Simulation summary

Task: estimate the the Boltzmann equation for a metal (r2SCAN, scaled by Ziman's formula, with PBEsol's spin-orbit correction) result for CuHfGe2 (#129).
Answer: r2SCAN Ziman electron-phonon resistivity at 77 K, SOC-corrected where applicable 3.36 μΩ cm

Task: estimate the r²SCAN result for Ru5Zr4Y (#123).
Answer: λep⟨(ħω)²⟩ in r²SCAN, including any correction for spin–orbit coupling 51 meV² and logarithmic average phonon frequency ω_log in r2SCAN, including any spin-orbit correction 18.7 meV